DFT results

Al₁₃Ga₂₃N₃₆ containing magnesium as an impurity / HSE06 level and multiphonon plus radiative capture, with detailed balance / DLTS peak temperature 174 K
Al₁₂Ga₂₄N₃₆ containing arsenic as an impurity / HSE06 level and multiphonon plus radiative capture, with detailed balance / DLTS peak temperature 396 K